Simulation summary

compound  space group  system  method  remark  highest Γ-point phonon frequency [1/cm]
tetragonal MgCuZn2Se4  I-42m  on the lattice of MgAgZn2Se4  PET-OMAD-S (machine-learned potential)  without LO-TO splitting  246
rhombohedral BeCu4S4Te  R3m  -  r²SCAN  without LO-TO splitting  524
tetragonal TiCoSi  P4/nmm  -  DFT-LDA  without LO-TO splitting  437
PbTi2O5  C2  -  r²SCAN  without LO-TO splitting  815
tetragonal Ta3In  P4/mmm  +2.4% biaxial strain in the (100) plane, other dimensions held  HSE  without LO-TO splitting  174
tetragonal PdPtAgGa  I4/mmm  +1% biaxial strain in the (001) plane  r²SCAN  without LO-TO splitting  220
tetragonal Zr2InAl  P4/mmm  -1% biaxial strain in the (100) plane  HSE  without LO-TO splitting  310
tetragonal PtPdSi4  P4/mmm  at 10 GPa  r²SCAN  without LO-TO splitting  454